Simulation summary

| formula | system | theory | remark | result |
|---|---|---|---|---|
| gaseous Mo(CO)6 | name: hexacarbonylmolybdenum | binary-encounter-Bethe (BEB) theory on Hartree-Fock orbitals with an ωB97M-V threshold | not checked against measurements; its ionization threshold is unsure; Hartree-Fock's electronic state may differ from DFT's | peak total electron-impact ionisation cross-section 20.3 Å²; electron energy at the peak of the ionisation cross section 92 eV |
| gaseous ZrEtCl | name: chloro(ethyl)zirconium | binary-encounter-Bethe (BEB) theory on Hartree-Fock orbitals with an ωB97M-V threshold | not checked against measurements; Hartree-Fock's electronic state may differ from DFT's; a ground state's spin is unsure | peak total electron-impact ionisation cross-section 14.2 Å²; electron energy at the peak of the ionisation cross section 66 eV |
| gaseous PhEt | name: ethylbenzene | binary-encounter-Bethe (BEB) theory on Hartree-Fock orbitals with an ωB97M-V threshold | - | peak total electron-impact ionisation cross-section 17.9 Å² |
| gaseous SiBr(OMe) | name: bromo(methoxo)silicon | binary-encounter-Bethe (BEB) theory on Hartree-Fock orbitals with an ωB97M-V threshold | not checked against measurements | peak total electron-impact ionisation cross-section 11.2 Å²; electron energy at the peak of the ionisation cross section 68 eV |
| gaseous ZnEt2(SMe2) | name: (dimethyl sulfide)diethylzinc | binary-encounter-Bethe (BEB) theory on Hartree-Fock orbitals with an ωB97M-V threshold | not checked against measurements | peak total electron-impact ionisation cross-section 23.8 Å²; electron energy at the peak of the ionisation cross section 73 eV |
| gaseous Sb(vinyl) | name: vinylantimony | binary-encounter-Bethe (BEB) theory on Hartree-Fock orbitals with an ωB97M-V threshold | not checked against measurements | peak total electron-impact ionisation cross-section 9.82 Å²; electron energy at the peak of the ionisation cross section 58 eV |
| gaseous MoCl2(NH2) | name: amidodichloromolybdenum | binary-encounter-Bethe (BEB) theory on Hartree-Fock orbitals with an ωB97M-V threshold | not checked against measurements; Hartree-Fock's electronic state may differ from DFT's | peak total electron-impact ionisation cross-section 13.1 Å²; electron energy at the peak of the ionisation cross section 74 eV |
| gaseous SiMe3Et | name: ethyltrimethylsilane | binary-encounter-Bethe (BEB) theory on Hartree-Fock orbitals with an ωB97M-V threshold | not checked against measurements | peak total electron-impact ionisation cross-section 17.6 Å²; electron energy at the peak of the ionisation cross section 72 eV |
| gaseous RuMeCl | name: chloro(methyl)ruthenium | binary-encounter-Bethe (BEB) theory on Hartree-Fock orbitals with an ωB97M-V threshold | not checked against measurements; Hartree-Fock's electronic state may differ from DFT's; a ground state's spin is unsure | peak total electron-impact ionisation cross-section 11.0 Å²; electron energy at the peak of the ionisation cross section 73 eV |
| gaseous Co(MeCp)(CO) | name: carbonyl(methylcyclopentadienyl)cobalt | binary-encounter-Bethe (BEB) theory on Hartree-Fock orbitals with an ωB97M-V threshold | not checked against measurements; Hartree-Fock's electronic state may differ from DFT's | peak total electron-impact ionisation cross-section 17.8 Å²; electron energy at the peak of the ionisation cross section 84 eV |
| gaseous SiBr(NMe2)3 | name: bromotris(dimethylamino)silane | binary-encounter-Bethe (BEB) theory on Hartree-Fock orbitals with an ωB97M-V threshold | not checked against measurements | peak total electron-impact ionisation cross-section 29.8 Å²; electron energy at the peak of the ionisation cross section 74 eV |
| gaseous GaMe2(OH) | name: hydroxodimethylgallium | binary-encounter-Bethe (BEB) theory on Hartree-Fock orbitals with an ωB97M-V threshold | not checked against measurements | peak total electron-impact ionisation cross-section 10.4 Å²; electron energy at the peak of the ionisation cross section 80 eV |
| gaseous BeH2 | name: beryllium dihydride | binary-encounter-Bethe (BEB) theory on Hartree-Fock orbitals with an ωB97M-V threshold | not checked against measurements | peak total electron-impact ionisation cross-section 3.01 Å²; electron energy at the peak of the ionisation cross section 56 eV |
| gaseous GeF2Cl2 | name: dichlorodifluorogermane | binary-encounter-Bethe (BEB) theory on Hartree-Fock orbitals with an ωB97M-V threshold | - | peak total electron-impact ionisation cross-section 9.54 Å² |
| gaseous Zn(OH)2 | name: dihydroxozinc | binary-encounter-Bethe (BEB) theory on Hartree-Fock orbitals with an ωB97M-V threshold | not checked against measurements | peak total electron-impact ionisation cross-section 6.49 Å²; electron energy at the peak of the ionisation cross section 100 eV |
| gaseous HfEt(NMe2) | name: (dimethylamido)(ethyl)hafnium | binary-encounter-Bethe (BEB) theory on Hartree-Fock orbitals with an ωB97M-V threshold | not checked against measurements; Hartree-Fock's electronic state may differ from DFT's; the spin-orbit correction may lower a closed shell slightly too much | peak total electron-impact ionisation cross-section 19.2 Å²; electron energy at the peak of the ionisation cross section 67 eV |
| gaseous nOctSH | name: 1-octanethiol | binary-encounter-Bethe (BEB) theory on Hartree-Fock orbitals with an ωB97M-V threshold | - | peak total electron-impact ionisation cross-section 24.7 Å² |
| gaseous SiCl(NH3) | name: amminechlorosilicon | binary-encounter-Bethe (BEB) theory on Hartree-Fock orbitals with an ωB97M-V threshold | not checked against measurements | peak total electron-impact ionisation cross-section 10.8 Å²; electron energy at the peak of the ionisation cross section 59 eV |
| gaseous VH4 | name: vanadium tetrahydride | binary-encounter-Bethe (BEB) theory on Hartree-Fock orbitals with an ωB97M-V threshold | not checked against measurements; Hartree-Fock's electronic state may differ from DFT's | peak total electron-impact ionisation cross-section 5.46 Å²; electron energy at the peak of the ionisation cross section 69 eV |
| gaseous MoHF3 | name: trifluorohydridomolybdenum | binary-encounter-Bethe (BEB) theory on Hartree-Fock orbitals with an ωB97M-V threshold | not checked against measurements; Hartree-Fock's electronic state may differ from DFT's | peak total electron-impact ionisation cross-section 7.23 Å²; electron energy at the peak of the ionisation cross section 108 eV |
| gaseous Ru(Me-amd) | name: (N,N'-dimethylacetamidinato)ruthenium | binary-encounter-Bethe (BEB) theory on Hartree-Fock orbitals with an ωB97M-V threshold | not checked against measurements; its ionization threshold is unsure; Hartree-Fock's electronic state may differ from DFT's; a ground state's spin is unsure | peak total electron-impact ionisation cross-section 21.8 Å²; electron energy at the peak of the ionisation cross section 74 eV |
| gaseous TaBr2 | name: tantalum dibromide | binary-encounter-Bethe (BEB) theory on Hartree-Fock orbitals with an ωB97M-V threshold | not checked against measurements; Hartree-Fock's electronic state may differ from DFT's; a ground state's spin is unsure | peak total electron-impact ionisation cross-section 13.7 Å²; electron energy at the peak of the ionisation cross section 60 eV |
| gaseous MoCl3(OtBu) | name: (tert-butoxo)trichloromolybdenum | binary-encounter-Bethe (BEB) theory on Hartree-Fock orbitals with an ωB97M-V threshold | not checked against measurements; Hartree-Fock's electronic state may differ from DFT's | peak total electron-impact ionisation cross-section 23.8 Å²; electron energy at the peak of the ionisation cross section 78 eV |
| gaseous As(NMe2) | name: (dimethylamido)arsenic | binary-encounter-Bethe (BEB) theory on Hartree-Fock orbitals with an ωB97M-V threshold | not checked against measurements; a ground state's spin is unsure | peak total electron-impact ionisation cross-section 11.7 Å²; electron energy at the peak of the ionisation cross section 68 eV |